Simulation summary

Crystal, Symmetry, System, Functional, Remark, Calculated bandgap [eV], measured
trigonal BaBe2ZnB2O6F2, P-3, under 4 GPa pressure, HSE, -, 7.47, -
Ca3SeO6, R-3, -, HSE, -, 5.07, -
Mg4Pd3In, P4/mmm, +1.2% uniaxial strain along [001], GGA-PBEsol, -, 0.00, -
coesite (SiO2), -, "uniaxially strained by -2.4% along [001], zero transverse strain", DD-RSH-CAM, doubtful: a label or description may not fit the structure that was computed, 10.53, unstrained SiO2 (phase not stated): band gap 9.0 eV (indirect)
AtBr2F, Cmc21, -, HISS+SOC, -, 2.81, -
orthorhombic CoNiB2, Pmc2_1, -, HSE, -, 0.00, -
orthorhombic RuGa2, Fddd, "(001) in-plane biaxial strain of +1%, no out-of-plane cell relaxation", GW (G0W0 from r2SCAN), -, 0.93, unstrained RuGa2 (Fddd): optical gap 0.85 eV (298 K)
trigonal CuNi2In2, P-3m1, -, v2-sregTM, -, 0.00, -
orthorhombic Sc2Pt2Al, Immm, cell parameters taken from Sc2Co2Al, GGA-PBEsol, -, 0.00, -
Cd2Hg3S5, R3m, -2.4% uniaxial strain along [1-100], GGA-PBEsol, -, 0.00, -
tetragonal SrMg2InGe, I4mm, -, HSE, -, 0.00, -
triclinic InGaAl10N10As2, P1, +1% axial strain in the [100] direction, GGA-PBEsol, -, 0.00, -